Computed values

At the r2SCAN+rVV10 level, Ag2BaSSe3V in P1 shows a fractional change in magnetic moment per fractional change in volume of -0.19 and a B of 40.1 GPa.
According to r²SCAN, Sr2CaBiO6 in P21/c has a fractional change in magnetic moment per fractional change in volume of 0.17 and a B of 102 GPa.